ordered Cs0.2K0.8Br in Immm, no. 71 (temperature: 300) was studied in PET-OMAD, anharmonic (SCPH), static frequency at 300 K (on a structure that the potential relaxed and DFT didn't), where its static-limit frequency of the softest q = 0 optical phonon at 300 K from SCPH with a machine-learned force field equals 29 cm⁻¹.

TaCrBa2O6 in Fm-3m, no. 225 (temperature: 300) was studied in PET-OMat, anharmonic (SCPH), static frequency at 300 K, on a structure that the potential relaxed and DFT didn't, where its static-limit frequency of the softest q = 0 optical phonon at 300 K from SCPH with a machine-learned force field equals 123 cm⁻¹.

Within PET-MAD, anharmonic (SCPH), static frequency at 300 K, on a structure that the potential relaxed and DFT didn't, Li3PS4 in P-43m, no. 215 (temperature: 300) is found to have a static-limit frequency of the softest q = 0 optical phonon at 300 K from SCPH with a machine-learned force field of 91 cm⁻¹.

Within PET-MAD, anharmonic (SCPH), static frequency at 300 K, on a structure that the potential relaxed and DFT didn't, CsAsF6 in R-3 (temperature: 300) is found to have a static-limit frequency of the softest q = 0 optical phonon at 300 K from SCPH with a machine-learned force field of 59 cm⁻¹.

Li3CuMo2O8 in R-3m (temperature: 300) was studied in PET-MAD, anharmonic (SCPH), static frequency at 300 K (on a structure that the potential relaxed and DFT didn't), where its static-limit frequency of the softest q = 0 optical phonon at 300 K from SCPH with a machine-learned force field equals 100 cm⁻¹.